When thiospinel CuRh2S4 is calculated with r2SCAN, the modulus of rigidity (G) is 37 GPa and the tensile modulus is 101 GPa.
We ran r2SCAN+rVV10 on SrZrSi2O7 (space group P2_1/c, #14) and found that its E_form is -3.39 eV atom⁻¹.
We ran PBEsol on BaAl4(101) (space group I4/mmm, #139) and found that its surface energy γ is 0.95 J/m².
When Ti2Se (space group Pnnm, #58) is calculated with r2SCAN+rVV10, the modulus of rigidity (G) is 80 GPa and the tensile modulus is 202 GPa.
We ran r2SCAN on Dy5Hg2Bi (space group I4/mcm, #140) and found that its E_form is -0.62 eV atom⁻¹.
When Pr4Sb3Se (space group P2/c) is calculated with r2SCAN, the bulk modulus K is 62 GPa.
When the (100) surface of rock-salt InAs (space group Fm-3m) is calculated with r2SCAN+rVV10, the work function is 4.73 eV. In the lab, InAs (F-43m) shows a work function of 4.55 eV (300 K, photoelectric emission).
We ran r2SCAN on BiCu4Al3(SO4)8(20-1) (space group C2/m, #12) and found that its surface energy γ is 0.19 J/m².
We ran r2SCAN+rVV10 on Li2BeSiO4 (space group Pc) and found that its average electron effective mass is 0.57 m_0.
We ran r2SCAN+U on FeTiO3 (space group P-1, #2) and found that its bulk modulus K is 185 GPa. Experiment gives FeTiO3 (ilmenite, R-3) a bulk modulus of 170 GPa (298 K).
We ran r2SCAN+rVV10 on BeCdGe2P4 (space group I-4, #82) and found that its magnetic moment per atom is 0.00 Bohr magnetons per atom.
We ran r2SCAN on CuMgInTe3 (space group I-42d, #122) and found that its computed bandgap energy is 0.91 eV.